Simulation summary

Compound; Case; Theory; Remark; Result
Ge(111) with one F on each top Ge atom; "etch step Cl2(g) → Cl (on its neighbour Ge) + Cl (on the site's own Ge), with the surface's Ge-Ge (the named bond) parted (the first reaction of Cl2 near the Ge-Ge back bond of (*Ge)2GeF2; once the site has reacted with 1 F2), 1.25 nm² cell"; RPBE//r2SCAN+rVV10; "r2SCAN+rVV10 missed its lab check on barriers; an adsorbed atom starts beneath the surface; another bond may react more easily"; "activation barrier (from the adsorbed state) 0.69 eV; transition-state energy (relative to the separated reactants) 0.95 eV; reverse barrier 1.75 eV; overall barrier (largest rise from any state to a later one) 0.95 eV"
clean InAs(110); "reaction SiH4(g) → SiH3* + H* (dissociative adsorption; SiH3 goes to the As atom and H to the In atom) at two bonded surface atoms (bare In and bare As), 1.57 nm² cell"; ωB97M-V//r2SCAN+rVV10; r2SCAN+rVV10 missed its lab check on barriers; "activation barrier (from the adsorbed state) 1.49 eV; transition-state energy (relative to the separated reactants) 1.12 eV; reverse barrier 0.44 eV; overall barrier (largest rise from any state to a later one) 1.49 eV"
clean W(110); "reaction Ti(NMe2)3* → Ti(NMe2)2* + NMe2* (further dissociation; following Ti(NMe2)4 → Ti(NMe2)3* + NMe2*; the grafted Ti is bonded to four W of the surface), 1.13 nm² cell"; rev-vdW-DF2//r2SCAN+rVV10; not checked against measurements; "activation barrier 0.34 eV; reverse barrier 0.46 eV"
β-Si3N4(0001) slab covered with 6.0 F/nm² and 6.0 NH/nm²; "etch step (*N)SiF3 + H(g) → *N• + SiHF3(g) (H• breaking the last Si-N back bond, from the Si side; once the site has reacted with 2 HF), 1.50 nm² cell"; HSE06-D3(BJ)//r2SCAN+rVV10 with a ωB97M-V cluster correction; "r2SCAN+rVV10 missed its lab check on barriers; a lower path may exist; semilocal DFT tends to lower or remove radicals' barriers"; "activation barrier (from the adsorbed state) 1.04 eV; transition-state energy (relative to the separated reactants) 1.06 eV; reverse barrier (from the adsorbed products) 0.52 eV; overall barrier (largest rise from any state to a later one, desorption included) 1.06 eV"
non-crystalline SiO2 bearing 4.1 fluorine atoms per nm²; "etch step (*O)SiF3 + ClF3(g) → *OClF2 + SiF4(g) (ClF3 breaking the last Si-O back bond; once the site has reacted with 2 HF), at the Si that starts bonded to F at 1.56, F at 1.57, F at 1.57 and O at 1.60 Å, whose 1.60 Å bond breaks, 1.45 nm² cell"; HSE06-D3(BJ)//r2SCAN+rVV10 with a CCSD(T) cluster correction; "r2SCAN+rVV10 missed its lab check on barriers; a lower path may exist; one patch of a glass that a learned potential made; one site of one small amorphous model; the surface is metastable, as it has a lower form"; "activation barrier (from the adsorbed state) 1.41 eV; transition-state energy (relative to the separated reactants) 1.06 eV; reverse barrier (from the adsorbed products) 1.00 eV"
vitreous GeSe2; reaction Se-Se + HCl → Se-Cl + H-Se of one molecule with one Se-Se bond, at the bond with the lowest transition state found; PBE0-D3(BJ) on r2SCAN+rVV10 geometries; "barely checked against measurements; a learned potential made the glass; probably about 0.2 eV too low, to judge by coupled cluster on molecules; the attacked bond doesn't fully break"; activation barrier (from the molecule's lowest state beside the bond) 1.55 eV
amorphous HfSiO4; reaction Hf-O + H2S → Hf-SH + H-O of one molecule with one Hf-O bond, at the bond with the lowest transition state found; r2SCAN+rVV10; "barely checked against measurements; a learned potential made the glass; probably about 0.2 eV too low, to judge by coupled cluster on molecules; the search is unsure in glasses with a metal; the attacked bond doesn't fully break; a higher saddle may lie on the way"; activation barrier (from the molecule's lowest state beside the bond) 0.72 eV
Si(111)(2×2) surface reconstructed with adatoms and rest atoms, no adsorbates; etch step CF3I(g) → CF3 (on 1 Si) + I (on 1 Si) (CF3I breaking its C-I bond), 1.54 nm² cell; r2SCAN+rVV10; not checked against measurements; "activation barrier (from the adsorbed state) 0.33 eV; transition-state energy (relative to the separated reactants) -0.22 eV; reverse barrier 2.95 eV"
hydroxylated monoclinic-phase HfO2(-111) at 2.3 terminal plus 2.3 bridging OH per nm²; reaction O-H* + GaCl3 → O-GaCl2* + HCl (first ligand exchange), 1.31 nm² cell; RPBE//r2SCAN+rVV10; "r2SCAN+rVV10 missed its lab check on barriers; a higher saddle may lie on the way"; "activation barrier (from the adsorbed state) 1.21 eV; transition-state energy (relative to the separated reactants) 0.12 eV; reverse barrier (from an intermediate) 0.61 eV; overall barrier (largest rise from any state to a later one, desorption included) 1.21 eV"
hydroxylated (0001) slab of hexagonal La2O3 bearing 10.0 OH per square nanometer of surface; "reaction O-Zr(NEtMe)3* + H2O → O-Zr(NEtMe)2(OH)* + HNEtMe (co-reactant's ligand exchange; following O-H* + Zr(NEtMe)4 → O-Zr(NEtMe)3* + HNEtMe; the grafted Zr is bonded to one O and one OH of the surface), 1.20 nm² cell"; r2SCAN+rVV10; "this method missed its lab check on barriers; a higher saddle may lie on the way; the barrier may be largely the molecule's release from another site; the saddle covers only a later part of the step"; "activation barrier (from the adsorbed state) 0.08 eV; transition-state energy (relative to the separated reactants) -0.78 eV; overall barrier (largest rise from any state to a later one, desorption included) 1.21 eV"
otherwise adsorbate-free InN(10-10) surface; "reaction H2(g) + C2H5* → H* + C2H6(g) (exchange with a surface group; the molecule's H atom bonds to the surface group's C atom, and the rest of the molecule stays on the surface) at a surface In atom, a neighbouring N bears H, 1.61 nm² cell"; rev-vdW-DF2//r2SCAN+rVV10; not checked against measurements; "activation barrier (from the adsorbed state) 1.10 eV; transition-state energy (relative to the separated reactants) 1.00 eV; reverse barrier (from the adsorbed products) 1.13 eV; overall barrier (largest rise from any state to a later one, desorption included) 1.10 eV"
hydroxylated α-Al2O3(0001) with 15.3 bridging OH/nm²; "reaction O-H* + O-Co(C5H5)* → (O)2Co* + CpH (later ligand exchange; following O-H* + CoCp2 → O-Co(C5H5)* + CpH; the grafted Co is bonded to one O and two OH of the surface), 1.37 nm² cell"; RPBE//r2SCAN+rVV10; "r2SCAN+rVV10 missed its lab check on barriers; a spin crossing wasn't calculated; the reference surface isn't in its lowest form; the surface rearranged as it relaxed"; activation barrier (largest rise from a minimum to a saddle) 1.60 eV
fluorinated anatase TiO2(001), with 4.7 terminal F per nm²; etch step HCl(g) → Cl (on 1 Ti) + H (on 1 O), with the surface's Ti-F formed (HCl splitting its H-Cl bond, starting over Ti and O), 1.28 nm² cell; rev-vdW-DF2//r2SCAN+rVV10; not checked against measurements; "activation barrier (from the adsorbed state) 0.19 eV; transition-state energy (relative to the separated reactants) 0.02 eV; reverse barrier 0.45 eV; overall barrier (largest rise from any state to a later one) 0.19 eV"
Ir(111)-(2×2)-O, 0.25 ML in fcc hollows; reaction Ru(EtCp)2 → Ru(EtCp)* + EtCp* (dissociative adsorption), 1.02 nm² cell; r2SCAN+rVV10; "this method missed its lab check on barriers; a higher saddle may lie on the way; a lower path may exist; the saddle covers only part of the step"; "activation barrier (from the adsorbed state) 1.02 eV; transition-state energy (relative to the separated reactants) -0.68 eV; reverse barrier 0.75 eV; overall barrier (largest rise from any state to a later one) 1.02 eV"
β-ZrF4(100) with one added ZrF4 unit; "ligand transfer F* + TiCl4 → Cl* + TiFCl3, which hands Cl to the added Zr atom (originally bonded to 6 F; already with 2 Cl in place of as many F), 1.54 nm² cell"; ωB97M-V//r2SCAN+rVV10; "r2SCAN+rVV10 missed its lab check on barriers; no saddle was found; other bonds change too"; "activation barrier (from the adsorbed state) 1.07 eV; overall barrier (largest rise from any state to a later one, desorption included) 1.07 eV"
vitreous Zn2SiO4; reaction Si-O + NH3 → Si-NH2 + H-O of one molecule with one Si-O bond, at one 1.63 Å bond picked as typical, with the attacked Si bonded to 4 O, and the leaving O to 1 Si and 2 Zn at angles of 124° and 129° to the bond; rev-vdW-DF2 on r2SCAN+rVV10 geometries; "barely checked against measurements; a learned potential made the glass; other bonds change too; probably about 0.2 eV too low, to judge by coupled cluster on molecules; the search is unsure in glasses with a metal; includes the molecule's move from another atom, where it may react more easily; the attacked bond doesn't fully break"; activation barrier (from the molecule's lowest state beside the bond) 1.60 eV
Si(110) with all other surface sites terminated by H; "reaction GeCl3* + H* → GeCl2* + HCl(g) (elimination from an adsorbed fragment; the group's Cl leaves with the other site's H, and its Ge atom bonds to that site) at two bonded surface atoms (Ge-GeCl3 and Ge-H), 1.25 nm² cell"; HSE06-D3(BJ)//r2SCAN+rVV10 with a ωB97M-V cluster correction; "not checked against measurements; the saddle may be that of another motion"; "activation barrier 2.19 eV; reverse barrier (from the adsorbed products) 0.18 eV; overall barrier (largest rise from any state to a later one, desorption included) 2.24 eV"
4H-SiC(0001) with a single hydrogen atom chemisorbed on each first-layer Si atom; etch step (*C)3Si• + SF4(g) → (*C)3SiF + SF3(g) (the dangling bond taking F from SF4), 0.98 nm² cell; HSE06-D3(BJ)//r2SCAN+rVV10 with a ωB97M-V cluster correction; "r2SCAN+rVV10 missed its lab check on barriers; on the hexagonally stacked one of this polytype's two terraces; semilocal DFT tends to lower or remove radicals' barriers"; "activation barrier (from the adsorbed state) 0.73 eV; transition-state energy (relative to the separated reactants) 0.49 eV; reverse barrier (from the adsorbed products) 3.42 eV; overall barrier (largest rise from any state to a later one, desorption included) 0.73 eV"
clean (110) surface of GaP; etch step NF3(g) → F (on 1 Ga) + NF2 (on 1 P) (NF3 breaking its N-F bond), 1.25 nm² cell; HSE06-D3(BJ)//r2SCAN+rVV10; not checked against measurements; "activation barrier (from the adsorbed state) 0.37 eV; transition-state energy (relative to the separated reactants) 0.16 eV; reverse barrier 2.35 eV; overall barrier (largest rise from any state to a later one) 0.37 eV"
vitreous SrTiO3; reaction Ti-O + H2 → Ti-H + H-O of one molecule with one Ti-O bond, at one 1.84 Å bond picked for a low product, with the attacked Ti bonded to 5 O, and the leaving O to 1 Ti and 4 Sr at angles of 89°, 95°, 105° and 159° to the bond; r2SCAN+rVV10; "barely checked against measurements; a learned potential made the glass; other bonds change too; probably about 0.2 eV too low, to judge by coupled cluster on molecules; the search is unsure in glasses with a metal; reducing the cations instead may be far more favourable; includes the molecule's move from another atom, where it may react more easily; the attacked bond doesn't fully break"; activation barrier (from the molecule's lowest state beside the bond) 0.90 eV
otherwise bare AlN(10-10) surface; "reaction B(C2H5)3(g) + NH2* → NH(B(C2H5)2)* + C2H6(g) (exchange with a surface group; the two bonds swap partners) at a surface Al atom, a neighbouring N bears H, 1.23 nm² cell"; HSE06-D3(BJ)//r2SCAN+rVV10; not checked against measurements; "activation barrier (from the adsorbed state) 1.99 eV; transition-state energy (relative to the separated reactants) -0.11 eV; reverse barrier (from the adsorbed products) 2.43 eV"
non-crystalline InGaZnO4 with 6.9 surface OH per nm²; "reaction O-Hf(NMe2)3* + H2O → O-Hf(NMe2)2(OH)* + HNMe2 (co-reactant's ligand exchange; following O-H* + Hf(NMe2)4 → O-Hf(NMe2)3* + HNMe2; the grafted Hf is bonded to one O and one OH of the surface), 1.16 nm² cell"; RPBE//r2SCAN+rVV10; "r2SCAN+rVV10 missed its lab check on barriers; a barrierless path may exist; a higher saddle may lie on the way; one patch of a glass that a learned potential made; other bonds change too; the saddle covers only a later part of the step"; activation barrier (largest rise from a minimum to a saddle) 0.64 eV
Cl-covered Si(001)-2×1, strained by −3.0% in its plane; "reaction Sn (second layer) + Si (top layer) → Sn (top layer) + Si (second layer) (direct exchange between the top two layers; the two bonded atoms swap places directly, with no adatom or vacancy to help), 2.22 nm² cell"; HSE06-D3(BJ)//r2SCAN+rVV10; not checked against measurements; "activation barrier (largest rise from a minimum to a saddle) 2.71 eV; reverse barrier (largest rise from a minimum to a saddle) 2.79 eV"
clean Ni(111); reaction ZnEt2 → ZnEt* + Et* (dissociative adsorption), 0.83 nm² cell; r2SCAN+rVV10; "this method missed its lab check on barriers; no saddle was found"; activation barrier (from the start of the path) 0.00 eV